wurtzite magnesium telluride, Ti_{Mg}, 1/24 substitution | r2SCANh (remark: doubtful) | calculated largest spacing between adjacent energy levels near the Fermi level: 2.439 eV; vs experimental value: undoped MgTe (β, wurtzite, P63mc): band gap 3.49 eV (direct)
monoclinic AlGaIn4Sb6 (C2), Si_{In} (site 2 of 4), 1/12 substitution | r2SCAN meta-GGA | cell parameter a: 8.105 Å | b lattice parameter: 24.23 Å | length of lattice vector c: 3.180 Å | average nearest-neighbor distance at the 6-coordinate dopant site: 2.889 Å | volumetric strain based on volume per atom: -1.106 %
orthorhombic Ir3Pt3Ti2 (Pmmm), neutral Ir_{Pt} (next to 6 Ir, 2 Pt and 4 Ti), 32-atom simulation cell | SOGGA | DOS within ~0.4 eV of EF: 0.468 states/eV per atom
tetragonal GeSc2Te4 (I-4m2), (100) facet, 8.7 Å thick | r2SCAN meta-GGA | EA: 4.13 eV
hexagonal SiSrZn (P63/mmc), (11-20) facet, 6.4 Å thick | GGA-PBEsol | γ_surf: 1.14 J m-2
rhombohedral Au3Cu2 (R-3m), Cd_{Au} (next to 9 Au and 3 Cu), 1/21 substitution | BEEF-vdW | DOS within ~0.4 eV of EF: 0.309 states/eV per atom
hexagonal AlIn3O6 (P-6m2), (11-20) facet, 6.8 Å thick | vdW-DF3-opt2 | valence band maximum below the vacuum level: 6.24 eV
rock-salt gallium(II) telluride (Fm-3m), Sn_{Ga}, 1/27 substitution | r2SCAN meta-GGA (remark: doubtful) | DOS within ~0.4 eV of EF: 0.472 states/eV per atom
body-centered tetragonal indium metal | HSE06 hybrid DFT | DOS within ~0.4 eV of EF: 0.417 states/eV per atom
orthorhombic Ag4Pd3 (Immm) | GGA-PBEsol | mean atomic volume: 15.6 A^3/atom
Al (P4132), (001) surface, 5.2 Å film | GGA-PBEsol | vacuum work function: 4.33 eV; vs experimental value: Al (fcc, Fm-3m): work function 4.41 eV ((001) face)
HfZrSeTe3 (P1) | r2SCAN meta-GGA | DOS within ~0.4 eV of EF: 0.179 states/eV per atom
rhombohedral AlB2BaGaO7 (R3) | HSE06 hybrid DFT (remark: doubtful: it includes the strain energy of another functional's geometry) | mixing energy relative to BaGa2B2O7 and BaAl2B2O7 in the R32 structure: -1.759 meV/atom
monoclinic Ag5Pt7 (P2/m), Zn_{Ag} (next to 5 Ag and 7 Pt), 1/10 substitution | r2SCAN+D3(BJ) | DOS within ~0.4 eV of EF: 0.745 states/eV per atom
monoclinic BiIn2O5 (C2/c) | HSE06 hybrid DFT (remark: doubtful: the cell's symmetry or starting geometry may have kept it from a lower structure) | DOS within ~0.4 eV of EF: 0.200 states/eV per atom
rhombohedral Mg2Pb3S4Se (R-3m), (11-20) facet, 6.0 Å thick | HSEsol | calculated E_gap: 0.74 eV
ZrMnZn4 (F-43m), neutral Mn-on-Zn antisite, 24-atom cell | GGA-PBEsol | DOS within ~0.4 eV of EF: 0.540 states/eV per atom | electron spin polarization in an energy window around EF: -76.75 % | M_tot per cell: 8.997 μ_B | largest on-site spin moment: 2.715 μ_B
MgCdZn2Se4 (Cm), (010) surface, 10.3 Å film | HISS | EA: 3.56 eV
orthorhombic AlAs2In3P2 (Fmm2) | HSE06 hybrid DFT | K0: 68 GPa
TaVAl6 (P4/mmm), Ge substituting for Al (next to 8 Al and 4 V), 4.17% Ge | M06-SX | DOS within ~0.4 eV of EF: 0.107 states/eV per atom
B2 VRu (Pm-3m), W substituting for V, 1 in 16 | HISS | DOS within ~0.4 eV of EF: 0.637 states/eV per atom
hexagonal CaSb (P63/mmc), (10-10) facet, 12.3 Å thick | HSE06 hybrid DFT | calculated E_gap: 0.00 eV
Y4CoGa3 (Pmm2), neutral Ga vacancy (site 1 of 3), 32-atom cell, from the pure elements | r2SCAN meta-GGA | formation energy E_f: 2.19 eV
HgSbTeI (Cm), (010) surface, 10.6 Å film | revTPSS (remark: doubtful: it includes the strain energy of another functional's geometry) | γ_surf: 0.29 J m-2
hexagonal HfZr2 (P-62m), Ta_{Zr} (next to 6 Hf and 6 Zr), x_Ta = 3.12% | r2SCAN meta-GGA | cell parameter a: 5.581 Å | length of lattice vector c: 5.113 Å | average nearest-neighbor distance at the 12-coordinate dopant site: 3.151 Å | volumetric strain based on volume per atom: -0.563 %
Al4As3Sb (Cm), Ga substituting for Al (site 3 of 6), 1 in 24 | HSE06 hybrid DFT (remark: doubtful: it includes the strain energy of another functional's geometry) | substitution energy: 0.36 eV
1T-titanium(IV) selenide (P-3m1), Re_{Ti}, x_Re = 25% | r2SCAN+rVV10 | DOS within ~0.4 eV of EF: 0.521 states/eV per atom
monoclinic CoF5Y (C2/c) | r2SCAN meta-GGA | largest on-site spin moment: 2.684 μ_B
rhombohedral FeLa2O6Pd (R-3), Pt_{Pd}, 1/4 substitution | r2SCAN meta-GGA (remark: not the ground state) | cell parameter a: 5.700 Å | length of lattice vector c: 13.36 Å | average nearest-neighbor distance at the 6-coordinate dopant site: 2.026 Å | volumetric strain based on volume per atom: 0.744 %
tetragonal Ir4Sn4Sr3 (I-42m), neutral V_{Sn}, 33-atom simulation cell | r2SCAN meta-GGA | average outward movement of the atoms coordinating the defect site: 0.110 Å | largest displacement of a host atom: 0.850 Å
orthorhombic Fe8Ge3SiZr2 (Amm2) | rVV10 (remark: doubtful: it includes the strain energy of another functional's geometry) | mixing energy relative to ZrFe4Si2 and ZrFe4Ge2 in the P42/mnm structure: 1.049 meV/atom
tetragonal Cr4MgMnSe8 (I-4m2), Ti_{Cr}, 1/8 substitution | HISS | calculated HOMO-LUMO energy gap ΔEHL: 1.576 eV | M_tot per cell: 32 μ_B | largest on-site spin moment: 4.567 μ_B